DFT results

[transition-state theory on rev-vdW-DF2//r2SCAN+rVV10] clean TiN(100), reaction RuCp2 → C10H9Ru* + H* (by C-H scission, with the H going to the surface's N; RuCp2 = bis(cyclopentadienyl)ruthenium) at a full inhibitor layer of ethanol (bound by EtOH → C2H5O* + ½ H2; 6.7 per nm²), less one molecule per cell,, in-plane cell area 1.78 nm², pressure of the gas 10 Pa (remark: not checked against measurements; a lower path may exist; its electronic state is in doubt; the product can fall back, so it assumes a further step that takes 1 s; with estimated vibrations): log10 of the net rate per site in s⁻¹, ignoring competing reactions (150 °C) = -33.5, log10 of the net rate per site in s⁻¹, ignoring competing reactions (250 °C) = -29.5, log10 of the net rate per site in s⁻¹, ignoring competing reactions (350 °C) = -26.7